First-principles data

With DFT-HSE06, we obtain for Pb_Ti in TiAu4 [C2/m] (1 out of 6) (remark: doubtful: it includes the strain energy of another functional's geometry) a substitution energy of 1.91 eV.
With r²SCAN+D3(BJ)-ATM, we obtain for Te_Bi (site 2 of 2) in LaY5Bi6 [C2/m] (1 out of 18) a substitution energy of -1.22 eV.
Calculations on Pd_Ni in NiAlGe [F-43m] (1 out of 8) with MS-B86bl (remark: doubtful: it includes the strain energy of another functional's geometry) yield a substitution energy of -0.16 eV.
Calculations on S substituting for I (5-fold site) in Ba4PoI4 [C2/m] (1 in 12) with DFT-HSE06 (remark: doubtful: it includes the strain energy of another functional's geometry) yield a substitution energy of -1.28 eV.